Simulation summary

## SrZnS2 (space group Pnma)
r²SCAN results
shear modulus: 32 GPa
modulus of elasticity: 81 GPa

## NaFeB₂O₆ (space group C2/c)
r²SCAN results
shear modulus: 118 GPa
modulus of elasticity: 288 GPa

## VMo₂GaB₄ (space group Pmmm)
r²SCAN results
shear modulus: 96.1 GPa
modulus of elasticity: 257 GPa

## Mn3SnC (space group Pm-3m)
r²SCAN results
shear modulus: 61.9 GPa
modulus of elasticity: 152 GPa

## tungsten pentoxide (W₂O₅) (space group P2/m)
r²SCAN+U results
shear modulus: 80 GPa
modulus of elasticity: 214 GPa

## Pa2IrAl3 (space group P63/mmc)
r²SCAN results
shear modulus: 75 GPa
modulus of elasticity: 190 GPa

## LuZrO₃F (space group P2₁)
r²SCAN results
shear modulus: 86 GPa
modulus of elasticity: 223 GPa

## VCr₃Si₈ (space group P4/mmm)
r²SCAN results
shear modulus: 175.6 GPa
modulus of elasticity: 410 GPa

## Hf10MnSb5 (space group I422)
r²SCAN results
shear modulus: 61 GPa
modulus of elasticity: 157 GPa

## C15 ScCo₂, no spin
r²SCAN results
shear modulus: 71.6 GPa
modulus of elasticity: 189 GPa

## MnCoNi₂Ge₂ (space group P3̄m1)
r²SCAN results
shear modulus: 72 GPa
modulus of elasticity: 188 GPa

## K₂Cd₄MnO₄(ClO₄)(OH)₈ (space group P1̄)
r²SCAN results
shear modulus: 12 GPa
modulus of elasticity: 32 GPa

## YAlB₄ (space group P4/mmm)
r²SCAN results
shear modulus: 120 GPa
modulus of elasticity: 291 GPa

## TiNbS (space group P4/nmm)
r²SCAN results
shear modulus: 46 GPa
modulus of elasticity: 111 GPa

## Mo3CrFe6Ge2 (space group P3m1)
r²SCAN results
shear modulus: 108 GPa
modulus of elasticity: 273 GPa

## GaV₃O₈ (space group Cm)
r²SCAN+U results
shear modulus: 62 GPa
modulus of elasticity: 164 GPa

## CoZn₂In (space group Pmmn)
r²SCAN+rVV10 results
shear modulus: 46 GPa
modulus of elasticity: 119 GPa

## Ti5Mn4Ga (space group P4/mmm)
GGA-PBEsol results
shear modulus: 63 GPa
modulus of elasticity: 169 GPa

## Nb7Fe6B8 (space group P6/m)
r²SCAN results
shear modulus: 175 GPa
modulus of elasticity: 419 GPa

## Heusler Co₂TiSn (space group Fm3̄m)
GGA-PBEsol results
shear modulus: 85 GPa
modulus of elasticity: 221 GPa

## SrCaCrTiO₆ (space group Pc)
r²SCAN+U results
shear modulus: 104 GPa
modulus of elasticity: 263 GPa

## Cd₂TeS (space group I4̄2d)
r²SCAN+rVV10 results
shear modulus: 15 GPa
modulus of elasticity: 41 GPa

## BaNi₂O₃ (space group I4₁/amd)
r²SCAN+U results
shear modulus: 40 GPa
modulus of elasticity: 109 GPa

## MgNiBO₄ (space group Pnma)
r²SCAN+U results
shear modulus: 97 GPa
modulus of elasticity: 244 GPa

## MnCoGa₂ (space group P4/mmm)
r²SCAN results
shear modulus: 69 GPa
modulus of elasticity: 172 GPa

## Co₄Ni₄Pd (space group I4/mmm)
r²SCAN results
shear modulus: 96 GPa
modulus of elasticity: 251 GPa

## Mn₄Ir₂Si (space group Pmmm)
r²SCAN results
shear modulus: 85 GPa
modulus of elasticity: 213 GPa

## TiOs₃O₈ (space group Immm)
r²SCAN results
shear modulus: 104 GPa
modulus of elasticity: 276 GPa

## SrFe₄V₂O₁₂ (space group R3̄)
r²SCAN+U results
shear modulus: 40 GPa
modulus of elasticity: 108 GPa

## ZrTi2C3 (space group P-3m1)
r²SCAN results
shear modulus: 179 GPa
modulus of elasticity: 432 GPa

## LiAsN₂ (space group I4̄2d)
r²SCAN results
shear modulus: 72 GPa
modulus of elasticity: 177 GPa

## VMnH₄ (space group P4/mmm)
r²SCAN results
shear modulus: 53 GPa
modulus of elasticity: 136 GPa